La2VIr3P4 (P-4m2) by r²SCAN → Ir 5d electron count per atom (filled states) 8.0, EF-referenced center of mass of the occupied Ir 5d partial DOS -3.38 eV, P 3p electron count per atom (filled states) 3.5, EF-referenced center of mass of the occupied P 3p partial DOS -4.64 eV
C7H8N2O (P2_1) by r2SCAN+rVV10 → C 2p electron count per atom (filled states) 2.7, occupied C 2p band centre relative to the VBM -4.81 eV, H 1s electron count per atom (filled states) 0.6, occupied H 1s band centre relative to the VBM -6.44 eV, O 2p electron count per atom (filled states) 4.8, occupied O 2p band centre relative to the VBM -3.26 eV
NaTlTcCl6 (P-31c) by r2SCAN+rVV10 → Tl 6s electron count per atom (filled states) 1.9, occupied Tl 6s band centre relative to the VBM -2.98 eV, Tl 6p electron count per atom (filled states) 0.7, Tc 4d electron count per atom (filled states) 5.1, occupied Tc 4d band centre relative to the VBM -2.99 eV, Cl 3p electron count per atom (filled states) 5.4
TaPt2Zn2 (Cmmm) by r²SCAN → Ta 5d electron count per atom (filled states) 4.1, EF-referenced center of mass of the occupied Ta 5d partial DOS -3.19 eV, Pt 5d electron count per atom (filled states) 9.0, EF-referenced center of mass of the occupied Pt 5d partial DOS -4.15 eV, Zn 3d electron count per atom (filled states) 10, EF-referenced center of mass of the occupied Zn 3d partial DOS -8.05 eV
Zn2GaF8 (P-1) by r2SCAN+rVV10 → F 2p electron count per atom (filled states) 5.6, EF-referenced center of mass of the occupied F 2p partial DOS -2.15 eV
TiRhCuIn (F-43m) by r²SCAN → Ti 3d electron count per atom (filled states) 2.8, EF-referenced center of mass of the occupied Ti 3d partial DOS -2.01 eV, Rh 4d electron count per atom (filled states) 8.4, EF-referenced center of mass of the occupied Rh 4d partial DOS -2.72 eV, Cu 3d electron count per atom (filled states) 9.7, EF-referenced center of mass of the occupied Cu 3d partial DOS -3.37 eV
Nb2Ir2Au (P4/mbm) by r²SCAN → Nb 4d electron count per atom (filled states) 4.2, EF-referenced center of mass of the occupied Nb 4d partial DOS -3.09 eV, Ir 5d electron count per atom (filled states) 7.9, EF-referenced center of mass of the occupied Ir 5d partial DOS -3.57 eV, Au 5d electron count per atom (filled states) 9.6, EF-referenced center of mass of the occupied Au 5d partial DOS -4.55 eV
NiGeTe4 (P2/m) by r2SCAN+rVV10 → Ni 3d electron count per atom (filled states) 8.8, EF-referenced center of mass of the occupied Ni 3d partial DOS -2.54 eV, Ge 4s electron count per atom (filled states) 1.6, EF-referenced center of mass of the occupied Ge 4s partial DOS -8.57 eV, Ge 4p electron count per atom (filled states) 2.5, Te 5s electron count per atom (filled states) 1.9
NiIrF6 (R-3) by r2SCAN+U → Ni 3d electron count per atom (filled states) 8.1, occupied Ni 3d band centre relative to the VBM -3.13 eV, Ir 5d electron count per atom (filled states) 6.4, occupied Ir 5d band centre relative to the VBM -3.17 eV, F 2p electron count per atom (filled states) 5.6, occupied F 2p band centre relative to the VBM -4.77 eV
V3NiIr2 (Cmmm) by r²SCAN → V 3d electron count per atom (filled states) 3.9, EF-referenced center of mass of the occupied V 3d partial DOS -2.06 eV, Ni 3d electron count per atom (filled states) 8.8, EF-referenced center of mass of the occupied Ni 3d partial DOS -2.25 eV, Ir 5d electron count per atom (filled states) 7.9, EF-referenced center of mass of the occupied Ir 5d partial DOS -3.64 eV
Sc3Co2Si2 (Pbcm) by r²SCAN → Sc 3d electron count per atom (filled states) 1.8, EF-referenced center of mass of the occupied Sc 3d partial DOS -2.02 eV, Co 3d electron count per atom (filled states) 8.0, EF-referenced center of mass of the occupied Co 3d partial DOS -1.80 eV, Si 3p electron count per atom (filled states) 3.3, EF-referenced center of mass of the occupied Si 3p partial DOS -3.16 eV
ordered Y3GeTe1.5Se0.5 (C2/m) by r2SCAN+rVV10 → Te 5s electron count per atom (filled states) 1.6, EF-referenced center of mass of the occupied Te 5s partial DOS -12.44 eV, Te 5p electron count per atom (filled states) 4.6, EF-referenced center of mass of the occupied Te 5p partial DOS -4.08 eV, Se 4p electron count per atom (filled states) 4.6, EF-referenced center of mass of the occupied Se 4p partial DOS -4.97 eV